{"formula": "Se1 Te1 U1", "sg": "#62", "case": "(110) slab, 7.3 Å film", "xc": "DFT (LDA)", "net magnetic moment μ [Bohr magnetons per atom]": 0.67}
{"formula": "Co1 Pt3", "case": "(111)-oriented film, about 11 Å thick, with Ti for the outermost Co", "xc": "PBEsol+DMFT", "largest lasting magnetic moment of any d shell in the paramagnetic regime [Bohr magnetons]": 1.641, "maximum instantaneous local moment of a d shell [Bohr magnetons]": 1.928, "quasiparticle mass enhancement": 2.337}
{"formula": "FeNi2O4", "sg": "Fd-3m", "xc": "DFT-PBEsol", "remark": "doubtful: two programs disagree under PBEsol", "average DOS within approximately ±0.4 eV of the Fermi level [states/eV per atom]": 0.486}
{"formula": "Li5CuO4", "sg": "C2/m", "case": "(100) surface, 4.5 Å film", "xc": "DFT-PBEsol", "conduction band minimum below the vacuum level [eV]": 4.49}
{"formula": "VIrCuGa", "case": "(110) film, about 10 Å thick, with Au for the outermost Cu", "xc": "BLYP", "average DOS within approximately ±0.2 eV of the Fermi level [states/eV per atom]": 0.765}
{"formula": "Cu5 Sn1", "sg": "#216", "case": "Cd_Sn, 1 in 4", "xc": "PET-OMAD-S (machine-learned potential)", "energy of substitution [eV]": 0.18}
{"formula": "Ni2AgSi", "sg": "P4/mmm", "xc": "PBEsol+DMFT", "largest lasting magnetic moment of any d shell in the paramagnetic regime [Bohr magnetons]": 0.030, "maximum instantaneous local moment of a d shell [Bohr magnetons]": 0.952, "quasiparticle mass enhancement": 1.183}
{"formula": "Ge1 Ni5 Sn1", "sg": "#123", "case": "Sb_Ge, 1 in 4", "xc": "DFT-r2SCAN", "energy of substitution [eV]": 0.73}
{"formula": "CoNi5", "sg": "P4/mmm", "case": "(110) surface, 5.2 Å film", "xc": "DFT-r2SCAN", "net magnetic moment μ [Bohr magnetons per atom]": 0.97}
{"formula": "Cs1 Mo3 S3", "sg": "#176", "case": "Ti_Mo, 1 in 12", "xc": "SOGGA", "remark": "doubtful: the moment doesn't fit the electron count, so bands are partly filled on this k-mesh", "total magnetic moment per cell [Bohr magnetons]": 0.666, "largest local magnetic moment (spin contribution) [Bohr magnetons]": 0.201}
{"formula": "RuPtNi2Si8", "sg": "P-1", "case": "Co substituting for Ni, 1 in 6", "xc": "BEEF-vdW", "remark": "doubtful: it includes the strain energy of another functional's geometry", "energy of substitution [eV]": -0.48}
{"formula": "Ge1 In2 Sn1 Te4", "sg": "#10", "xc": "DFT-r2SCAN", "average DOS within approximately ±0.4 eV of the Fermi level [states/eV per atom]": 0.377}
{"formula": "Hf1 In1 Sc1 Zn1", "sg": "#99", "case": "(110) slab, 6.7 Å film", "xc": "DFT-r2SCAN", "mean distance to the closest neighbouring atom [Å]": 2.889, "slab thickness d between the centres of the outermost atoms [Å]": 4.826, "shortest nearest-neighbor distance [Å]": 2.748}
{"formula": "In5GaP4Sb2", "sg": "P3m1", "case": "neutral In vacancy (site 5 of 5), 36-atom cell", "xc": "HSEsol", "computed E_LUMO − E_HOMO [eV]": 0.000}
{"formula": "Au1 K5 P2", "sg": "#166", "case": "(112̄0) slab, 13.9 Å film", "xc": "mBEEF", "remark": "doubtful: it includes the strain energy of another functional's geometry", "specific surface energy [J m⁻²]": 0.42}
{"formula": "Cl6 Cs1 Mn1 V1", "sg": "#149", "case": "Hᵢ⁰, 27-atom cell, from the pure elements", "xc": "PET-OMat-S (machine-learned potential)", "defect formation energy [eV]": 0.85}
{"formula": "Co3 Sc2 Ta1", "sg": "#123", "xc": "DFT-r2SCAN", "unit-cell edge length a [Å]": 3.106, "c-axis lattice parameter [Å]": 9.462, "calculated density [g/cc]": 8.145, "mean distance to the closest neighbouring atom [Å]": 2.654, "average distance between Ta and its 8 nearest neighbours [Å]": 2.611}
{"formula": "Ba2Ti3Se8", "sg": "C2/m", "case": "(110) surface, 19.8 Å film", "xc": "TASK", "IP [eV]": 4.55}
{"formula": "S3 Sb4 Te3", "sg": "#8", "xc": "HSE06+D3(BJ)", "computed band gap [eV]": 0.53}
{"formula": "Sn1 Ti3", "sg": "#221", "case": "Pt_Ti, 1 in 24", "xc": "r2SCAN+rVV10", "average DOS within approximately ±0.4 eV of the Fermi level [states/eV per atom]": 1.345}
{"formula": "HfTaAl4", "sg": "F-43m", "case": "Zr substituting for Hf, 1 in 4", "xc": "MS0", "average DOS within approximately ±0.4 eV of the Fermi level [states/eV per atom]": 0.446}
{"formula": "RbAg3CdC6N6", "sg": "P312", "case": "neutral C vacancy, 34-atom cell, from the pure elements", "xc": "DFT-PBEsol", "defect formation energy [eV]": 3.39}
{"formula": "tetragonal spinel ZnV₂O₄", "case": "Ta_V, 1 in 8", "xc": "DFT-PBEsol", "remark": "not the ground state", "average DOS within approximately ±0.4 eV of the Fermi level [states/eV per atom]": 0.574, "spin polarization around the Fermi energy [%]": 55.89, "total magnetic moment per cell [Bohr magnetons]": 14.19, "largest local magnetic moment (spin contribution) [Bohr magnetons]": 1.597}
{"formula": "Au1 Cu3 Sn4", "sg": "#164", "case": "Cu_Au⁰, 48-atom cell, from the pure elements", "xc": "DFT-r2SCAN", "defect formation energy [eV]": 0.45}
{"formula": "As2 Cs4 Zn1", "sg": "#166", "case": "(112̄0) slab, 9.2 Å film", "xc": "HISS+SOC", "remark": "doubtful: it includes the strain energy of another functional's geometry", "specific surface energy [J m⁻²]": 0.24}
{"formula": "Ti2AgAl3", "sg": "R-3m", "case": "neutral Ag vacancy, 24-atom cell", "xc": "DFT-HSE06", "average DOS within approximately ±0.4 eV of the Fermi level [states/eV per atom]": 0.340, "spin polarization around the Fermi energy [%]": -32.61}
{"formula": "Ge1 N4 Si2", "sg": "#11", "case": "Ga_Si (site 2 of 2), 12.5% Ga", "xc": "PBEsol+D3(BJ)", "remark": "doubtful: the moment doesn't fit the electron count, so bands are partly filled on this k-mesh", "computed widest gap in the density of states around E_F [eV]": 3.436, "computed E_LUMO − E_HOMO [eV]": 0.000}
{"formula": "Mo3 S7 Ta1 Te1", "sg": "#156", "case": "Ta_Mo⁰ (site 3 of 3), 36-atom cell", "xc": "r2SCAN+rVV10", "average DOS within approximately ±0.4 eV of the Fermi level [states/eV per atom]": 0.315}
{"formula": "Ni2 Se1 Te2", "sg": "#2", "case": "(001) slab, 5.0 Å film", "xc": "DFT-HSE06", "workfunction [eV]": 5.02}
{"formula": "Ag4 Cu3 Pt1", "sg": "#47", "xc": "DFT-PBEsol", "S-wave velocity of the polycrystalline material [km/s]": 1.948, "Debye temperature (elastic) [K]": 267.8}
{"formula": "Al1 Au2 Pd2", "sg": "#139", "case": "(110) slab, 8.2 Å film", "xc": "mBEEF", "workfunction [eV]": 4.99}
{"formula": "Cr1 Nb2", "sg": "#139", "xc": "HSEsol", "average DOS within approximately ±0.4 eV of the Fermi level [states/eV per atom]": 0.794}